DFT results

| Crystal | Method | Volume added by the dopant [Å³] | Energy left once the dopant is taken out [eV] | Volume change left once the dopant is taken out, in size [Å³] |
|---|---|---|---|---|
| sulfur replacing silicon at site 2 (surrounded by 1 Ti and 4 Si) in atomic plane 1 of sample 3 of an amorphous Ti₀.₃₃Si₀.₆₇ contact on silicon | r2SCAN meta-GGA | -2.34 | 0.0015 | 0.28 |
| B-doped a-Ti₀.₅₀Si₀.₅₀/Si contact (sample 1, dopant on Si site 5 in the film, coordination 5 Ti + 3 Si) | r2SCAN meta-GGA | -6.78 | 0.00073 | 0.13 |
| substitutional P on Si site 2 (2 Ge and 2 Si neighbors) in layer 3 of the a-Ti₀.₅₀(Si,Ge)0.50/Si₀.₅Ge₀.₅ interface (sample 12) | r2SCAN meta-GGA | -0.314 | 0.0011 | 0.32 |
| Ga-for-Si substitution at plane 4, site 1 (4-fold coordinated by Si) in a-Ti₀.₅₀Si₀.₅₀-on-Si contact sample 3 | r2SCAN meta-GGA | 0.468 | 0.0012 | 0.0099 |